- IrP2 (space group P2_1/c, monoclinic): r2SCAN meta-GGA formation energy -0.83 eV/atom
- RhTa (space group P4/mmm, tetragonal): DFT-LDA (remark: doubtful: it includes the strain energy of another functional's geometry) formation energy -0.47 eV/atom
- Hf2N6ScZr3 (space group C2/m, monoclinic): SOGGA (remark: doubtful: it includes the strain energy of another functional's geometry) formation energy -2.02 eV/atom
- C3N4Ti7 (space group R-3m, rhombohedral): r²SCAN+D3(BJ) formation energy -1.65 eV/atom
- Pd2Se2Y7 (space group Imm2, orthorhombic): MS-PBEl (remark: doubtful: it includes the strain energy of another functional's geometry) formation energy -1.01 eV/atom
- AgSnTe3Y (space group P2_1/m, monoclinic): HSE06 hybrid DFT formation energy -0.80 eV/atom
- AsAuCa (space group P-6m2, hexagonal): DFT (PBEsol) formation energy -0.85 eV/atom
- Au2TaW5 (space group P-4m2, tetragonal): r2SCAN meta-GGA formation energy 0.30 eV/atom
- AgAu3In4O8 (space group R-3m): DFT-LDA (remark: doubtful: it includes the strain energy of another functional's geometry) formation energy -1.27 eV/atom
- InLu3O6 (space group R-3, rhombohedral): MACE-MPA-0 (machine-learned potential) formation energy -3.31 eV/atom
- CoGaGe (space group P4/nmm, tetragonal): DFT-LDA (remark: doubtful) formation energy -0.29 eV/atom
- AgInGeO4 (space group I-4): r2SCAN meta-GGA formation energy -1.39 eV/atom
- Au4MgTi (space group P4/mmm, tetragonal): r²SCAN+SOC (remark: doubtful: it includes the strain energy of another functional's geometry) formation energy -0.48 eV/atom
- Cu3Al4 (space group R-3m): DFT-LDA (remark: doubtful: it includes the strain energy of another functional's geometry) formation energy -0.09 eV/atom
- Ti12SnPb3 (space group Imm2): SOGGA11 (remark: doubtful: it includes the strain energy of another functional's geometry) formation energy -0.21 eV/atom
- CMg2Rh6 (space group Fm-3m, cubic): r2SCAN meta-GGA formation energy -0.30 eV/atom